According to DFT (LDA), a neutral molybdenum monovacancy (V<sub>Mo</sub>) in Mo<sub>2</sub>Zr Laves phase (24-atom supercell, Mo-rich conditions) (remark: doubtful: it includes the strain energy of another functional's geometry) has a defect formation energy of 3.86 eV.
According to DFT (r2SCAN), neutral interstitial carbon (C<sub>i</sub>) in Mo<sub>2</sub>CB (R-3m) (28-atom host supercell, chemical potentials taken from the elemental phases) (remark: doubtful: it includes the strain energy of another functional's geometry) has a defect formation energy of 2.01 eV.
At the PET-OMat-S (machine-learned potential) level, a neutral niobium antisite on the bismuth site (Nb<sub>Bi</sub>) in niobium bismuth antimonide (Nb<sub>6</sub>BiSb) (Pm-3) (32-atom host supercell, chemical potentials taken from the elemental phases) shows a defect formation energy of -0.08 eV.
According to PET-MAD-S 1.6 (machine-learned potential), a neutral silicon monovacancy (V<sub>Si</sub>) in beta-moly disilicide (P6<sub>2</sub>22) (27-atom supercell, Si-rich conditions) has a defect formation energy of 0.97 eV.
At the DFT-PBEsol level, a neutral copper monovacancy (V<sub>Cu</sub>) in copper diphosphide (CuP<sub>2</sub>) (P2<sub>1</sub>/c) (24-atom supercell, P-rich conditions) shows a defect formation energy of 0.52 eV.
According to MACE-MPA-0 (machine-learned potential), a neutral selenium antisite on the tungsten site (Se<sub>W</sub>) in niobium tungsten molybdenum selenide (NbW<sub>2</sub>MoSe<sub>8</sub>) (P-6m2) (36-atom host supercell, chemical potentials taken from the elemental phases) (remark: doubtful: it includes the strain energy of another functional's geometry) has a defect formation energy of 3.92 eV.
According to DFT-PBEsol, a neutral selenium vacancy (V<sub>Se</sub>) in elemental selenium (Se) (P3<sub>1</sub>21) (27-atom host supercell, chemical potentials taken from the elemental phases) has a defect formation energy of 1.21 eV.
According to DFT (r2SCAN), a neutral N vacancy (next to 2 Hf and 4 Zr) in HfZr2N3 (P21/m) (24-atom cell, from the pure elements) (remark: doubtful: it includes the strain energy of another functional's geometry) has a defect formation energy of 3.72 eV.
At the PET-OMat-S+D3(BJ) (machine-learned potential) level, a neutral Lu vacancy in RbLuOS (R3m) (28-atom cell, from the pure elements) shows a defect formation energy of 8.36 eV.
At the rVV10 level, a neutral aluminum monovacancy (V<sub>Al</sub>) (10-fold site) in intermetallic RuCuAl<sub>4</sub> (R-3m) (24-atom host supercell, chemical potentials taken from the elemental phases) (remark: doubtful: it includes the strain energy of another functional's geometry) shows a defect formation energy of 2.01 eV.
At the SevenNet-0 (machine-learned potential) level, a neutral silicon monovacancy (V<sub>Si</sub>) in PbGeCSi (R3m) (28-atom host supercell, chemical potentials taken from the elemental phases) shows a defect formation energy of -0.07 eV.
At the DFT-PBEsol level, a neutral boron monovacancy (V<sub>B</sub>) in zinc-blende boron monophosphide (54-atom supercell, P-rich conditions) shows a defect formation energy of 2.72 eV.
According to DFT-PBE, a neutral silicon antisite on the iron site (Si<sub>Fe</sub>) in lanthanum iron cobalt silicide (La<sub>2</sub>FeCoSi<sub>2</sub>) (P-4m2) (24-atom host supercell, chemical potentials taken from the elemental phases) has a defect formation energy of 0.70 eV.
According to PBEsol+D3(BJ), a neutral aluminum antisite on the arsenic site (Al<sub>As</sub>) in ordered AlSb<sub>0.25</sub>As<sub>0.75</sub> (P-43m) (32-atom host supercell, chemical potentials taken from the elemental phases) (remark: doubtful: it includes the strain energy of another functional's geometry) has a defect formation energy of 3.35 eV.
According to DFT (r2SCAN), a neutral oxygen monovacancy (V<sub>O</sub>) (site 8 of 8) in silicon(IV) oxide (SiO<sub>2</sub>) (P1) (24-atom supercell, O-rich conditions) has a defect formation energy of 5.96 eV.
According to SevenNet-l3i5 (machine-learned potential), a neutral niobium monovacancy (V<sub>Nb</sub>) in ordered Ta<sub>0.5</sub>Nb<sub>0.5</sub>C (R-3m) (28-atom host supercell, chemical potentials taken from the elemental phases) has a defect formation energy of 3.75 eV.